HSE06 run on Ti3O3N2 (Cm, monoclinic), N-site C, at (0.56, 0, 0.36), Wyckoff 2a (remark: further charges may be stable) finished: transition level above valence band (+3/-1) = 1.84 eV, transition level below conduction band (+3/-1) = 1.14 eV
r²SCAN+U run on AgMoF6 (P-1), (1-11) surface, ending in F over 2 F finished: tensile surface stress averaged over directions = 0.2 N/m
r2SCAN run on La5V3O7S6 (011) surface (Pmmn, orthorhombic), outermost layer LaOS, subsurface O finished: work function = 3.91 eV
r2SCAN run on Sr6HfO8 (Fm-3m), neutral Sr vacancy, Sr-rich finished: unrelaxed formation energy = 9.34 eV, change of net moment = 2 μB
r2SCAN run on HfO2, F migration by the vacancy mechanism, monoclinic, on O's site, paired with a vacancy of O, charge +1 (remark: this method missed its lab check) finished: migration barrier (within the (1 0 0) plane) = 2.98 eV
r²SCAN+U+rVV10 run on CsMnI3 (cesium manganese iodide) (P63/mmc, hexagonal), (11-20) surface plane, outermost layer a half-occupied layer of I, subsurface CsMnI, from the bulk band edges finished: ionization energy = 6.03 eV
r2SCAN run on Sr2MgPt4Sn3 (P-4m2), (001) surface, ending in Sn over 2 Pt and, on the other side, ending in Sr over Pt finished: mean surface energy = 0.98 J/m², mean tensile surface stress averaged over directions = 0.9 N/m
r2SCAN run on HfSiO4 (I41/amd), B on Si's site next to P on Si's site (remark: some electrons of B_Si–P_Si(-4) may be the host's own; B_Si–P_Si(-4) may not be converged) finished: metastable transition level above valence band (-3/-4) = 5.13 eV
r²SCAN with HSE06 band edges run on tetragonal SrZrO3 (I4/mcm), Fe on Zr's site (remark: further charges may be stable; The perfect crystal gains by a distortion that a defect or a carrier set off in another calculation, so it is probably unstable at 0 K, and these numbers are for the undistorted form) finished: transition level above valence band (+2/+1) = 0.86 eV, transition level below conduction band (+2/+1) = 4.36 eV, transition level above valence band (+1/0) = 1.79 eV, transition level below conduction band (+1/0) = 3.43 eV, transition level above valence band (0/-1) = 1.95 eV, transition level below conduction band (0/-1) = 3.27 eV
r²SCAN+rVV10 with HSE06 band edges run on Nb2SiTe4 (P21/c, monoclinic), Te-site F, 4e site (0.38, 0.52, 0.62) finished: transition level above valence band (0/-1) = 0.27 eV, transition level below conduction band (0/-1) = 0.10 eV
r²SCAN+rVV10 run on Sb (antimony) (Im-3m, cubic) finished: nearest neighbours (Sb–Sb) = 3.25 Å
r²SCAN on a learned potential's paths run on Ti2AlO (P63/mmc), O migration by the interstitial mechanism, path: the easiest finished: migration barrier = 1.10 eV
r2SCAN run on YbHgSn (10-10) surface (P63mc, hexagonal), outermost layer HgSn, subsurface 2 Yb finished: outer atoms move out from slab middle (Hg) = 0.08 Å, outer atoms move out from slab middle (Sn) = 0.14 Å
r²SCAN with HSE06 band edges run on wurtzite BeO (P63mc), Mg on Be's site, in the growth that favours it most (remark: further charges may be stable) finished: formation energy with Fermi level in mid gap = 1.33 eV
r2SCAN run on Ba3FeIr2O9 (0001) surface (P63/mmc, hexagonal), outermost layer a half-occupied layer of Fe, subsurface 3 O finished: surface energy = 1.17 J/m2
r2SCAN run on Zr2TiAg (001) surface (P4/mmm, tetragonal), outermost layer Zr, subsurface Ti finished: work function = 3.79 eV